{"formula": "amorphous InGaZnO4 with 6.9 OH per nm²", "case": "surface O atom (bonded to Ga and In, and to Ga of the adsorbate; 0.4 Å below the adsorbate-free surface's top heavy atom; one of 2 alike) beside the adsorbed product of the step O-H* + O-GaEt2* → (O)2GaEt* + C2H6 (earlier: GaEt3 binds at O-H and loses Et as C2H6), coverage 0.86 per nm²", "xc": "r2SCAN+rVV10", "remark": "one small patch, and a learned potential made the glass; the surface is metastable, as it has a lower form; the product may have lower forms", "O-Ga bond distance [angstrom]": 1.89, "O-In bond distance [angstrom]": 2.05, "r(O_surf–Ga_ads) [angstrom]": 1.93}